Simulation summary

[r²SCAN-D4//ωB97X-D3(BJ)] SiH₂CH₂⁺ + H + 2e⁻ channel in electron ionization of gaseous CH₂SiH₃, parent molecule: silylmethyl radical (remark: not checked against measurements): thermochemical threshold energy at 0 K = 11.11 eV
[ωB97M-V//ωB97X-D3(BJ)] gas-phase dissociative ionization e⁻ + InMe(NH2) → In(NH2) + CH3⁺ + 2 e⁻ (remark: not checked against measurements): thermochemical threshold energy at 0 K = 10.55 eV
[ωB97M-V//ωB97X-D3(BJ)] gas-phase dissociative ionization e⁻ + Rh(CO)(PMe3) → Rh(PMe3) + CO⁺ + 2 e⁻ (remark: not checked against measurements): thermochemical threshold energy at 0 K = 15.85 eV
[r²SCAN-D4//ωB97X-D3(BJ)] gas-phase reaction e + ScH₃ → ScH₂ + H⁺ + 2e (remark: not checked against measurements): thermochemical threshold energy at 0 K = 16.51 eV
[ωB97M-V//ωB97X-D3(BJ)] the gas-phase ion-pair formation e⁻ + SnCl2(AsH3) → SnCl(AsH3)⁺ + Cl⁻ + e⁻ (remark: not checked against measurements): thermochemical threshold energy at 0 K = 6.82 eV
[ωB97M-V//ωB97X-D3(BJ)] NiCl⁻ + Cl dissociation channel of electron attachment to an isolated NiCl₂ molecule (remark: not checked against measurements; a ground state's spin is unsure): thermochemical threshold energy at 0 K = 2.40 eV
[r²SCAN-D4//ωB97X-D3(BJ)] gas-phase ion-pair formation e⁻ + GeH3(OSiMe3) → GeH3⁻ + OSiMe3⁺ (rearranged) + e⁻ (remark: not checked against measurements): thermochemical threshold energy at 0 K = 8.73 eV
[CCSD(T)//ωB97X-D3(BJ)] dissociative (e,2e) ionization of gas-phase Cu(NH₂) to NH₂⁺ and neutral Cu (remark: not checked against measurements): thermochemical threshold energy at 0 K = 13.78 eV
[CCSD(T)//ωB97X-D3(BJ)] OH⁻ formation from RuF₃(OH) by gas-phase DEA with loss of neutral RuF₃ (remark: not checked against measurements; a ground state's spin is unsure): thermochemical threshold energy at 0 K = 1.01 eV
[PBE0-D3(BJ)//ωB97X-D3(BJ)] CoCl⁻ + F dissociation channel of electron attachment to an isolated CoFCl molecule (remark: not checked against measurements): thermochemical threshold energy at 0 K = 3.56 eV
[CCSD(T)//ωB97X-D3(BJ)] the gas-phase dissociative ionization e⁻ + SiF2(NH3) → SiF(NH3)⁺ + F + 2 e⁻ (remark: not checked against measurements): thermochemical threshold energy at 0 K = 12.43 eV
[r²SCAN-D4//ωB97X-D3(BJ)] gas-phase dissociative electron attachment e⁻ + ZnCpCl → ZnCp + Cl⁻ (remark: not checked against measurements): thermochemical threshold energy at 0 K = 0.76 eV
[B2GP-PLYP-D3(BJ)//ωB97X-D3(BJ)] the gas-phase dissociative ionization e⁻ + GeMe3(NMe2) → GeMe3⁺ + NMe2 + 2 e⁻ (remark: not checked against measurements): thermochemical threshold energy at 0 K = 9.54 eV
[PBE0-D3(BJ)//ωB97X-D3(BJ)] Ni⁺ production in the gas phase through e⁻ + NiS → Ni⁺ + S + 2e⁻ (remark: not checked against measurements): thermochemical threshold energy at 0 K = 11.18 eV
[ωB97M-V//ωB97X-D3(BJ)] gas-phase dipolar dissociation e⁻ + AuCl(PF₃) → AuCl⁻ + PF₃⁺ + e⁻ (remark: not checked against measurements): thermochemical threshold energy at 0 K = 11.57 eV
[ωB97M-V//ωB97X-D3(BJ)] gas-phase ion-pair formation e⁻ + InH(NEtMe) → InH⁻ + NEtMe⁺ (rearranged) + e⁻ (remark: not checked against measurements): thermochemical threshold energy at 0 K = 5.98 eV
[B2GP-PLYP-D3(BJ)//ωB97X-D3(BJ)] the gas-phase dissociative ionization e⁻ + Ir(hfac)(CO)2 → Ir(CO)2⁺ + hfac + 2 e⁻, hfac: hexafluoroacetylacetonato (remark: not checked against measurements; a ground state's spin is unsure): thermochemical threshold energy at 0 K = 13.51 eV
[ωB97M-V//ωB97X-D3(BJ)] gas-phase reaction e + SnClI → SnCl + I⁺ + 2e (remark: not checked against measurements): thermochemical threshold energy at 0 K = 12.91 eV
[ωB97M-V//ωB97X-D3(BJ)] gas-phase dissociative ionization e⁻ + GeCl2(OMe) → GeCl2 + OCH3⁺ (rearranged) + 2 e⁻ (remark: not checked against measurements): thermochemical threshold energy at 0 K = 8.76 eV
[PBE0-D3(BJ)//ωB97X-D3(BJ)] GeHFCl⁺ + H + 2e⁻ channel in electron ionization of gaseous GeH₂FCl (remark: not checked against measurements): thermochemical threshold energy at 0 K = 11.88 eV
[CCSD(T)//ωB97X-D3(BJ)] the gas-phase dissociative electron attachment e⁻ + BiO → Bi + O⁻ (remark: not checked against measurements): thermochemical threshold energy at 0 K = 2.23 eV
[r²SCAN-D4//ωB97X-D3(BJ)] loss of Cl⁻ from Mo(CF₃)Cl₅ on gas-phase electron attachment to leave neutral Mo(CF₃)Cl₄ (remark: not checked against measurements): thermochemical threshold energy at 0 K = -1.79 eV
[B2GP-PLYP-D3(BJ)//ωB97X-D3(BJ)] gas-phase dissociative ionization e⁻ + WF5(NEtMe) → WF5 + NEtMe⁺ (rearranged) + 2 e⁻ (remark: not checked against measurements): thermochemical threshold energy at 0 K = 8.52 eV
[CCSD(T)//ωB97X-D3(BJ)] gas-phase reaction e + CBr₂I → CBr₂ + I⁺ + 2e (remark: not checked against measurements): thermochemical threshold energy at 0 K = 11.90 eV
[r²SCAN-D4//ωB97X-D3(BJ)] process AsH(g) + e⁻ → As(g) + H⁺(g) + 2e⁻ (remark: not checked against measurements): thermochemical threshold energy at 0 K = 16.44 eV
[PBE0-D3(BJ)//ωB97X-D3(BJ)] gas-phase reaction e + PtF₃ → PtF₂ + F⁺ + 2e (remark: not checked against measurements): thermochemical threshold energy at 0 K = 19.69 eV
[CCSD(T)//ωB97X-D3(BJ)] gas-phase reaction e + AlH₂(NCO) → AlH(NCO) + H⁺ + 2e (remark: not checked against measurements): thermochemical threshold energy at 0 K = 17.21 eV
[r²SCAN-D4//ωB97X-D3(BJ)] Al(OH)₂⁺ + F + 2e⁻ channel in electron ionization of gaseous AlF(OH)₂ (remark: not checked against measurements; a structure keeps a stray imaginary mode): thermochemical threshold energy at 0 K = 14.00 eV
[PBE0-D3(BJ)//ωB97X-D3(BJ)] reaction V(SH)₂(g) + e⁻ → V(SH)⁻(g) + SH(g) (remark: not checked against measurements): thermochemical threshold energy at 0 K = 2.54 eV
[r²SCAN-D4//ωB97X-D3(BJ)] gas-phase dissociative ionization e⁻ + Mn(MeCp)(CO) → Mn(CO)⁺ + MeCp + 2 e⁻ (remark: not checked against measurements): thermochemical threshold energy at 0 K = 10.24 eV
[ωB97M-V//ωB97X-D3(BJ)] gas-phase dissociative ionization e⁻ + tBuOH → (CH3)2COH⁺ + CH3 + 2 e⁻, parent molecule: tert-butanol: thermochemical threshold energy at 0 K = 9.66 eV
[PBE0-D3(BJ)//ωB97X-D3(BJ)] the gas-phase dissociative ionization e⁻ + AlFCl2 → AlCl2⁺ + F + 2 e⁻ (remark: not checked against measurements): thermochemical threshold energy at 0 K = 14.26 eV